First-principles data

* beta-Si3N4 (space group P63/m), interstitial Pt, charge +1, spin 1/2, about Ci symmetry, nucleus: Si with 4 N at 1.71 to 1.77 Å, 2.82 Å from the atom with the most spin, mean of 2 alike: DD-PBE0 on HSE06 geometries net spin on the atom (in its Voronoi cell) -0.002 electrons
* Si, Sn_Si-Va_Si associate, charge -1, spin 1/2, about C2h symmetry, nucleus: Sn with 6 Si at 2.81 to 2.84 Å, part of the defect, 2.84 Å from the atom with the most spin: PBEsol on HSE06 geometries (remark: sensitive to the k-mesh) net spin on the atom (in its Voronoi cell) 0.016 electrons